Calculated properties

According to r2SCAN, NbRu3Ta2 (space group P4/mmm, #123) has a lattice constant a of 3.058 angstrom and a cell parameter along the c axis of 10.23 angstrom.